monoclinic Al2 Pd5 (001) (space group C2/c), 10.7 Å slab / GGA-PBEsol / surface energy: 1.83 J/m2
cubic Cu1 Se4 Ta4 Te4 (space group F-43m), neutral Se-on-Te antisite defect, 52-site supercell / r²SCAN / DOS near EF (about ±0.4 eV): 0.681 states/eV per atom